DFT results

BaSeS3(001) slab (P21/m, #11), 6.8 Å film; RPBE; calculated band-gap energy 1.40 eV
tetragonal γ-LiAlO2(001) slab, 9.4 Å film; HSE; calculated band-gap energy 5.46 eV